According to r2SCAN, the cesium copper hafnium sulfide CsCuHfS₃ (Cmcm) has a magnetic moment of 0.00 μ_B/atom.
At the r2SCAN level, ZnBeAlSi₂N₅ (P1) shows a magnetic moment of 0.00 μ_B/atom.
At the r2SCAN+rVV10 level, Ra₂₄Ba₄In₂₄OSe₁₉ (Cm) shows a magnetic moment of 0.00 μ_B/atom.
At the r2SCAN level, Ti₄WB₂HTe (I4/mcm) shows a magnetic moment of 0.00 μ_B/atom.